DFT results

1. Ni(111) with an adatom, reaction NiCl2(py)* → NiCl2(py)(g) (py = pyridine) at the added Ni atom (originally bonded to 3 Ni), 1.30 nm² cell: r2SCAN+rVV10 (remark: not checked against measurements; a state may be metastable) etch product desorption energy 4.07 eV